Computed values

Task: estimate the DFT-r2SCAN result for an O atom (bonded to 1 In, 1 Ga and 2 Zn; to 1 In, 1 Ga and 1 Zn without the defect; 2.53 Å from the defect) at interstitial H (charge -1; as a hydroxyl; nearest metals Zn at 2.3 Å, Zn at 2.5 Å, In at 2.6 Å, In at 2.6 Å and Ga at 3.0 Å) in amorphous InGaZnO4 (cooled at 3 K/ps) (remark: not checked against measurements; a learned potential made the glass; it may ionize in a larger cell; metals trap two of the electrons, and in HSE06 such forms are almost never as stable as charge +1; without the cell's charged background, about 0.2 eV higher per unit of positive charge; with the core hole its sign may differ).
Answer: initial-state O 1s binding-energy shift (relative to its element's mean in the defect-free film) 0.25 eV and initial-state O 1s binding-energy shift (relative to the same atom without the defect) 0.14 eV